According to r2SCAN ΔSCF on r2SCAN+rVV10 geometries, a C atom (in a molecule with no bond to the surface; bonded to 3 H and C; one of 4 alike) of intact adsorbed SiH3(NiPr2) on amorphous SiO$_2$ with 4.1 OH groups/nm² (adsorbate coverage of 0.69 per nm²) (remark: its lab check passed, but had no case like this; one small patch, and a learned potential made the glass; the surface is metastable, as it has a lower form; at best metastable, as a reacted form is lower) has a C 1s binding energy (referenced to the vacuum level of the adsorbate-free surface, calibrated to one measured line) of 290.40 eV.